DFT results

## Bi-doped GaAs (F-43m, 3.4×10²⁰ cm⁻³, 1.56% of As sites substituted), periodically doped with neutral impurities, r2SCAN cell parameters from before doping, excluding SOC
r2SCAN results
remark: not checked against measurements
energy of the L-point electron valley measured from the conduction-band edge, without doping: 0.410 eV
shift of the L-point conduction band valley relative to EC after doping: -0.004 eV

## S interstitial at the asymmetric Σ75 (3 -4 0)/(2 -11 10) grain boundary in bcc Mo (52.2°), site ranked 1 of 93 by stability with a machine-learned interatomic potential (1 = most stable), 0.67 solute atoms/nm²
LAK + Landauer transport results
remark: the same calculation in r2SCAN missed its lab check on pure metals' clean boundaries
segregation-induced change in GB specific resistance: 0.021 fΩ m²
specific resistance: 1.02 fΩ m²
mean electron reflection probability for incidence from the (3 -4 0) grain: 54.0 %
mean electron reflection probability for incidence from the (2 -11 10) grain: 53.3 %
G/A (Landauer): 0.5264 ×10¹⁵ S/m²

## SiCl3I/Mo3Si(110) (Si-terminated)
r²SCAN+rVV10//rev-vdW-DF2 results
remark: the same calculation in rev-vdW-DF2 missed its lab check on binding energies; an adsorbed state has a lower form, perhaps behind a barrier
Gibbs adsorption energy within the harmonic approximation at 200 °C and 10 Pa: 0.54 eV
Gibbs adsorption energy within the harmonic approximation at 300 °C and 10 Pa: 0.79 eV
Gibbs adsorption energy within the harmonic approximation at 400 °C and 10 Pa: 1.04 eV

## monoclinic ZrO2 (P21/c), Mn on Zr's site
r²SCAN with HSE06 band edges results
remark: less sure for a partly filled d or f shell; the carriers may be the host's own; a charge may not be stable; the host's gap may be too narrow; this method missed its lab check
(+2/+1) thermodynamic transition level above the valence band edge: 0.46 eV
(+2/+1) thermodynamic transition level below the conduction band edge: 4.75 eV

## AlN(10-10) with all Al on-top sites singly occupied by NH2 and all N on-top sites by H, band of the N-H stretch of NH bonded to Al and Hf (one mode per cell) at the reacting site after the step N-H* + Hf(NMe2)4 → N-Hf(NMe2)3* + HNMe2, lateral cell size 0.9 nm²
rev-vdW-DF2 results
remark: the product may have lower forms
harmonic vibrational wavenumber ν̃: 3294 cm^-1

## cleavage of the Si–N bond of Si(NH2)2-NH in cyclic Si(NH2)2NH(SiH2NH)2, a cluster model for silicon nitride, by aqueous OH⁻, 3 extra explicit H2O, [etchant] = 1 M, associative pathway
LC-ωPBE-D3(BJ)/SMD//B3LYP-D4 results
remark: this method missed its lab check; the change with temperature is unreliable; ωB97M-V's Si-N barriers are far below those from measured etch rates
log10 of the pseudo-first-order Eyring rate constant per bond in s⁻¹ at 80 °C and 1 mol/L etchant: 1.3

## the gas-phase dissociation CH2CHO → HCO + CH2, parent molecule: vinoxy radical
r²SCAN-D4//ωB97X-D3(BJ) results
remark: not checked against measurements
BDE at 0 K: 4.14 eV

## alpha-GeSe (Pnma), N on Se's site
HSE06 results
distance between N and its nearest neighbor Ge in the +1 charge state: 1.77 angstrom
displacement of N from the lattice site in charge state +1: 0.52 angstrom
distance between N and its nearest neighbor Ge in the 0 charge state: 1.86 angstrom
displacement of N from the lattice site in charge state 0: 0.53 angstrom
distance between N and its nearest neighbor Ge in the -1 charge state: 1.90 angstrom
displacement of N from the lattice site in charge state -1: 0.52 angstrom

## TiNiAs (Pnma), r²SCAN geometry, b < a < c setting
LAK + Boltzmann transport with a constant mean free path results
remark: the same calculation in r2SCAN missed its lab check; a component's sign depends on the scattering that is assumed
weak-field ordinary Hall coefficient at 295 K with the magnetic field along the a axis: 2.79 ×10⁻¹⁰ m³/C
weak-field ordinary Hall coefficient at 295 K with the magnetic field along the b axis: 1.38 ×10⁻¹⁰ m³/C
low-field ordinary RH (295 K, H ∥ c): 0.618 ×10⁻¹⁰ m³/C
ordinary ⟨RH⟩ (295 K, B → 0, orientation average): 1.60 ×10⁻¹⁰ m³/C

## amorphous Al2O3 with 7.2 OH per nm², octylphosphonic acid adsorbed, 2.22 nm² cell
ωB97M-V//r²SCAN+rVV10 results
remark: not checked against measurements; includes a surface proton's move; one patch of a glass that a learned potential made; the slab has a lower form
non-dissociative adsorption energy (negative if bound): -2.87 eV

## fragmentation of adsorbed SiI2OCH3 into CH3O and SiI2 adspecies on Si-terminated NbSi2(10-12)
rev-vdW-DF2 results
remark: not checked against measurements; the surface itself rearranges
ΔE_rxn (species adsorbed separately): -0.17 eV

## Al2O3/InP(001) stack (In-terminated substrate), In atom (bonded to 3 O at 2.06 to 2.35 Å and 2 P at 2.57 to 2.73 Å; 0.3 Å into the InP from the interface) in a stack
r²SCAN ΔSCF on HSE06 geometries results
remark: atoms' shifts narrowly missed their lab check; one small model of the interface
indium 3d binding energy minus its average over the interior of the InP: -0.05 eV